Calculated properties

Calculations on TaNb₂TiC₄ [P3m1] with PBEsol (remark: without LO-TO splitting) yield a highest optical phonon frequency at Γ of 696 1/cm.
Calculations on RbO3Cl [P21/m] with PBEsol (remark: without LO-TO splitting) yield a highest optical phonon frequency at Γ of 933 1/cm.
Calculations on InAl₃P₄ [Amm2] with r2SCAN (remark: without LO-TO splitting) yield a highest optical phonon frequency at Γ of 435 1/cm.
With EAM (force field), we obtain for γ-CuTi-type TiAg (ε_[110] = +0.8%, uniaxial) (remark: without LO-TO splitting) a highest optical phonon frequency at Γ of 258 1/cm.